Simulation summary

* cubic Y2O3 in Ia-3, substitutional Sc on the Y site (Sc_Y), on the Y site with 6 O neighbours at a mean 2.28 Å, net spin 1 μB at charge +1 and 0 μB at charge 0: HSE06 (remark: such values missed their lab check) effective phonon energy (charge +1, along the +1/0 configuration coordinate) 30 meV, relaxation energy (charge 0, from the geometry of charge +1) 1.31 eV, Huang Rhys factor (charge 0, from the geometry of charge +1) 32, effective phonon energy (charge 0, along the +1/0 configuration coordinate) 36 meV, emission width at 0 K (electron capture at charge +1) 0.57 eV
* beta-Ga2O3, H in an interstitial position complexed with substitutional S on the O site (H_i–S_O), on the O site with 3 Ga neighbours at a mean 1.91 Å, net spin 1 μB at charge +2 and 0 μB at charge +1: r²SCAN (remark: one charge is never the lowest (negative U); the pair isn't bound at some charges; such values missed their lab check) effective phonon energy (charge +2, along the +2/+1 configuration coordinate) 25 meV, relaxation energy (charge +1, from the geometry of charge +2) 0.87 eV, Huang Rhys factor (charge +1, from the geometry of charge +2) 23, effective phonon energy (charge +1, along the +2/+1 configuration coordinate) 29 meV, emission width at 0 K (electron capture at charge +2) 0.48 eV
* A-type La2O3, substitutional N on the O site (N_O), net spin 1 μB at charge +6 and 0 μB at charge +5, in a metastable form at charge +5: r²SCAN (remark: it has rearranged away from the named sites; one charge is never the lowest (negative U); an unsure charge correction; one charge would lose its carrier to a band; one vibration describes it poorly; such values missed their lab check) effective phonon energy (charge +6, along the +6/+5 configuration coordinate) 54 meV, Huang Rhys factor (charge +5, from the geometry of charge +6) 100, effective phonon energy (charge +5, along the +6/+5 configuration coordinate) 17 meV, emission width at 0 K (electron capture at charge +6) 0.41 eV
* ZB GaAs, substitutional Na on the Ga site (Na_Ga), net spin 0 μB at charge 0 and 1 μB at charge -1: HISS (remark: the spin is unsure; may be a broken-symmetry spin state; such values missed their lab check) effective phonon energy (charge 0, along the 0/-1 configuration coordinate) 11 meV, relaxation energy (charge -1, from the geometry of charge 0) 0.30 eV, Huang Rhys factor (charge -1, from the geometry of charge 0) 25, effective phonon energy (charge -1, along the 0/-1 configuration coordinate) 12 meV, emission width at 0 K (electron capture at charge 0) 0.12 eV
* α-quartz SiO2 in P3221, Hf on Si's site next to interstitial F, net spin 0 μB at charge +1 and 1 μB at charge 0, in a metastable form at charge +1: HSE06 (remark: the same atoms are lower as another defect; one vibration describes it poorly; such values missed their lab check) effective phonon energy (charge +1, along the +1/0 configuration coordinate) 35 meV, Huang Rhys factor (charge 0, from the geometry of charge +1) 170, effective phonon energy (charge 0, along the +1/0 configuration coordinate) 25 meV, emission width at 0 K (electron capture at charge +1) 1.13 eV
* monoclinic ZrO2 in P21/c, N in an interstitial position (N_i), net spin 1 μB at charge +4 and 0 μB at charge +3, in a metastable form at charge +4: HISS (remark: one charge is never the lowest (negative U); such values missed their lab check) effective phonon energy (charge +4, along the +4/+3 configuration coordinate) 35 meV, relaxation energy (charge +3, from the geometry of charge +4) 1.47 eV, Huang Rhys factor (charge +3, from the geometry of charge +4) 35, effective phonon energy (charge +3, along the +4/+3 configuration coordinate) 37 meV, emission width at 0 K (electron capture at charge +4) 0.60 eV
* rutile SnO2, substitutional Al on the Sn site (Al_Sn), net spin 2 μB at charge +1 and 1 μB at charge 0: HSE06 (remark: such values missed their lab check) effective phonon energy (charge +1, along the +1/0 configuration coordinate) 27 meV, relaxation energy (charge 0, from the geometry of charge +1) 1.10 eV, Huang Rhys factor (charge 0, from the geometry of charge +1) 30, effective phonon energy (charge 0, along the +1/0 configuration coordinate) 31 meV, emission width at 0 K (electron capture at charge +1) 0.43 eV
* monoclinic HfO2 in P21/c, In on Hf's site next to Lu on Hf's site, net spin 1 μB at charge -1 and 0 μB at charge -2, in a metastable form at charge -1: DD-r2SCAN (remark: one charge is never the lowest (negative U); the pair isn't bound at some charges; such values missed their lab check) effective phonon energy (charge -1, along the -1/-2 configuration coordinate) 25 meV, relaxation energy (charge -2, from the geometry of charge -1) 1.37 eV, Huang Rhys factor (charge -2, from the geometry of charge -1) 43, effective phonon energy (charge -2, along the -1/-2 configuration coordinate) 28 meV, emission width at 0 K (electron capture at charge -1) 0.54 eV